DFT results

Crystal; Symmetry; Case; Method; Result
wurtzite gallium mononitride; -; Fe_Ga–F_i complex, charge -1, spin 5/2, about Cs symmetry, nucleus: Ga with 4 N at 1.90 to 1.96 Å, 3.2 Å from the atom with the most spin, mean of 2 alike; DFT-HSE06; "quadrupole coupling eQVzz/h of ⁶⁹Ga -10.0 MHz; field-gradient asymmetry η 0.53; net spin on the atom (in its Voronoi cell) 0.007 electrons; net s spin on the atom (in its PAW sphere) 0.001 electrons; net p spin on the atom (in its PAW sphere) 0.003 electrons; net d spin on the atom (in its PAW sphere) 0.004 electrons"
β-Ga2O3; C2/m; Be on Ga's site next to Be on Ga's site, charge -1, spin 1/2, on the Ga site with 4 O at a mean 1.84 Å and the Ga site with 4 O at a mean 1.84 Å, about Cs symmetry, nucleus: Ga with 6 O at 1.92 to 2.21 Å, 4.41 Å from the atom with the most spin, mean of 2 alike; DD-PBE0 on HSE06 geometries; "quadrupole coupling eQVzz/h of ⁶⁹Ga 11.9 MHz; net spin on the atom (in its Voronoi cell) 0.000 electrons"